Simulation summary

Q: What does r²SCAN give for the Br–vacancy complex in Pd (#225) (Br coordinated by 12 Pd) (remark: run without spin, though r2SCAN would give the crystal moments)?
A: The QTAIM atomic charge q(Br) is -0.16 e and the volume of the Br atom's Bader basin is 17.0 Å^3.